formula; space group; system; theory; remark; density of electronic states g(E) within roughly 0.4 eV on either side of the Fermi level [states/eV per atom]
K2Ga2O2TeS; Pmm2, #25; 1 + 1 superlattice; LAK; doubtful: the k-mesh, or the interpolation on it, may be too coarse; 0.142